DFT results

SnBr + O channel of gas-phase SnOBr dissociation by B2GP-PLYP-D3(BJ)//ωB97X-D3(BJ) (remark: not checked against measurements) → BDE(0 K) 3.27 eV
the gas-phase abstraction Ru(chd)(CO)3 + NH2 → Ru(cyclo[CH2CHCHCHCHCH])(CO)3 + NH3, chd: 1,3-cyclohexadiene by r²SCAN-D4//ωB97X-D3(BJ) (remark: the same calculation in ωB97M-V missed its lab check on transition metals' reaction enthalpies) → ΔH of reaction at 298 K -84.9 kJ/mol
BuOH adsorbed on W(110), with half a layer of O in threefold hollows (2×1), non-dissociative adsorption, θ = 0.88 nm⁻² by r²SCAN+rVV10 → Bader charge on the adsorbate (net, positive for electron loss) 0.06 e, work function change upon adsorption -0.97 eV
TiSi2 (Fddd), interstitial He, most stable site, He taken from He gas by r²SCAN+rVV10 on rescaled r²SCAN geometries (remark: not checked against measurements) → E_sol (no ZPE) 3.97 eV, dissolution energy with r2SCAN zero-point correction 4.08 eV
NMe3 adsorbed on β-Si3N4(0001) with 6.0 F and 6.0 NH per nm², non-dissociative adsorption, θ = 0.67 nm⁻² by HSE06-D3//r²SCAN+rVV10 (remark: not checked against measurements) → energy of adsorption, negative when adsorption is favorable -0.52 eV
the product complex of the gas-phase ligand exchange Rh(C2H4)2(acac) + Al(CH3)3 → Rh(C2H4)2(CH3) + Al(acac)(CH3)2, singlet; acac: acetylacetonate by PW6B95-D3(BJ)//ωB97X-D3(BJ) (remark: not checked against measurements) → H − H(separated reactants) at 298 K -145.4 kJ/mol
InGaZnO4 in a low-density amorphous state at 5.53 g/cm³, O atom (bonded to 2 Ga and 1 Zn; 3.18 Å from the defect) at an O vacancy (charge 0; the missing O was bonded to 1 In, 2 Ga and 1 Zn; nearest metals Zn at 1.5 Å, Ga at 1.7 Å, Ga at 2.3 Å, In at 2.4 Å and Ga at 3.7 Å) by r²SCAN (remark: such values missed their lab check; a learned potential made the glass) → ¹⁷O quadrupole coupling C_Q (eQV_zz/h) 5.28 MHz, EFG tensor asymmetry 0.76
O dangling bond (backed by one Si) with F in place of the O near the interface of SiO2 on Si0.75Ge0.25(110) strained to Si, depth in a-SiO2 = 5.8 Å, relative to interface 1 by r²SCAN (remark: one site in one model; not checked against measurements) → passivation reaction energy (negative if exothermic) exchanging atoms with F2 molecules and O2 molecules (Fermi level at mid-gap of Si0.75Ge0.25) -2.59 eV
reaction Cu(acac)2* → Cu(acac)* + acac* on Al-terminated θ-CuAl2(001) precovered with 5.5 C2H5 per nm², 1.83 nm² cell, acac: acetylacetonate by rev-vdW-DF2 (remark: this method missed its lab check on clean surfaces' barriers; the surface itself rearranges; the layer rearranges into a higher form than its reference, and a lower one may exist; getting through the layer probably has a higher barrier) → transition-state energy referenced to the vapor-phase reactant -0.79 eV
baddeleyite-type HfO2, B_{Hf}, charge state 0, C1 symmetry by r²SCAN → mean B–O distance (defect B to 3 O neighbours) 1.381 Å, total magnetic moment (spin contribution) 1 Bohr magnetons
(110) face of bare molybdenum, ordered monolayer of the carboxylic acid C19H38O2 (R-COOH → RCOO* + ½ H2, R = octadecyl), Γ = 3.58 molecules nm⁻², 1/cell by optB88-vdW on rev-vdW-DF2 geometries (remark: not checked against measurements; noisy by about 0.05 eV) → work function of the unfunctionalized surface 4.85 eV
amorphous gallium zinc oxide with an atomic Ga:Zn ratio of 5:1, O atom (bonded to 2 Ga and 2 Zn; 3.19 Å from the defect) at interstitial H (charge +1; as a hydroxyl; nearest metals Zn at 2.4 Å, Ga at 2.6 Å, Ga at 2.6 Å, Zn at 2.8 Å and Zn at 2.8 Å) by LAK on r²SCAN geometries (remark: such values missed their lab check; a learned potential made the glass) → ¹⁷O quadrupole coupling C_Q (eQV_zz/h) 3.30 MHz
a CuInP2S6-type monolayer of CuInP2Se6 at the transition state of uniform reversal with its dipole like the polar form's, the polar form is taken with its dipole pointing up, in an applied vertical field D/ε0, positive upward, atoms held fixed by r²SCAN+rVV10 (remark: not checked against measurements) → energy relative to its polar form at 2 V/nm 130.26 meV per 10-atom cell
gas-phase reaction SiCl(CH3)3 + CH3OH → Si(CH3)3(OCH3) + HCl by r²SCAN-D4//ωB97X-D3(BJ) (remark: the same calculation in ωB97M-V missed its lab check on activation energies) → ΔH‡ (298 K, singlet path, vs. separated reactants) 88.2 kJ/mol
gas-phase negative ion formation via e⁻ + AsClBr2 → AsBr2⁻ + Cl by B2GP-PLYP-D3(BJ)//ωB97X-D3(BJ) (remark: not checked against measurements; a ground state's spin is unsure) → 0 K thermochemical threshold energy 1.21 eV
adsorbed platinum cluster of 6 atoms on clean AlN(10-10), unreacted with the surface by GGA-PBEsol (remark: the same calculation in r2SCAN+rVV10 missed its lab check; a larger cell may hold a lower, longer shape) → energy of the heaped or upright form less the flat-lying form 0.27 eV
a single Cu adatom on monolayer 1T-HfS2 by transition-state theory on PBEsol with r²SCAN+rVV10's prefactor (remark: the same calculation in r2SCAN+rVV10 missed its lab check on barriers) → surface-diffusion hop rate per path, lowest-barrier direction, 25 °C 130 s⁻¹, surface-diffusion hop rate per path, lowest-barrier direction, 100 °C 16000 s⁻¹, surface-diffusion hop rate per path, lowest-barrier direction, 250 °C 3.9e+06 s⁻¹, surface-diffusion hop rate per path, lowest-barrier direction, 400 °C 8.2e+07 s⁻¹
O-site vacancy in amorphous quaternary In–Ga–Zn–O, In:Ga:Zn = 3:1:2, independent structural model 5 with 168 atoms by DD-PBE0 (remark: a learned potential made the glass; not checked against measurements; the highest saddle's energy is only estimated) → effective long-range hopping barrier with the deepest site as energy zero, charge +2 1.08 eV
gas-phase negative ion formation via e⁻ + HfOBr2 → HfBr2⁻ + O by r²SCAN-D4//ωB97X-D3(BJ) (remark: not checked against measurements) → 0 K thermochemical threshold energy 6.21 eV
the aqueous cleavage of the Si-Si bond of SiH2(OH)-SiH3 (a cluster model of silicon) by water, 3 further explicit waters, in pure water, direct path with no adduct by r²SCAN-D4/SMD//B3LYP-D4 (remark: this method missed its lab check) → overall free-energy barrier ΔG‡ (25 °C, largest climb from the reactants or any earlier minimum) 98.8 kJ/mol, log10(k_Eyring/s⁻¹) per bond at 25 °C in pure water -4.5
wurtzite ZnO alloyed with Mg at 50% of the cation sites, (0001)-oriented film at +3% biaxial strain, single Zn24Mg24O48 special quasirandom structure, lowest unconstrained polarization-switching path found for 48 formula units by LDA (remark: not checked against measurements; its saddle is one of uniform reversal) → energy barrier for polarization reversal 28.2 meV per formula unit
amorphous indium zinc oxide with an atomic In:Zn ratio of 1:1, O atom (bonded to 2 In and 2 Zn; 2.84 Å from the defect) at interstitial H (charge -1; as H on metal; nearest metals Zn at 1.8 Å, In at 1.9 Å, Zn at 2.0 Å, Zn at 3.0 Å and In at 3.1 Å) by LAK on r²SCAN geometries (remark: such values missed their lab check; a learned potential made the glass; it may ionize in a larger cell; usually not the lowest form at this charge) → ¹⁷O quadrupole coupling C_Q (eQV_zz/h) 2.23 MHz
subsurface interstitial O under the Al/Sc-terminated Al3Sc(111) surface, the most weakly bound atom of an adsorbed layer of 10.3 O atoms/nm² (9 per cell), with the others left on the surface, most stable site 2.15 to 4.3 Å deep by rev-vdW-DF2 (remark: the layer reconstructs the surface, and other reconstructions may be lower) → lowest of the three O normal-mode frequencies in a rigid host 352 cm⁻¹, vibrational wavenumber of O in the frozen host (intermediate mode of three) 459 cm⁻¹, vibrational wavenumber of O in the frozen host (highest of its three modes) 485 cm⁻¹
Mn at the Mo(110)/α-quartz SiO2(0001) coincidence interface with O-terminated SiO2, one solute atom per 1.19 nm², with SiO2 strained -0.9% and -4.3% to fit a 17:6 surface-cell match at 4.7° rotation by r²SCAN (remark: not checked against measurements; an idealized interface, with no sites tried inside the SiO2; the partner has distorted) → segregation energy at the most stable site, relative to a substitutional site in bulk Mo (negative = favorable segregation) -0.87 eV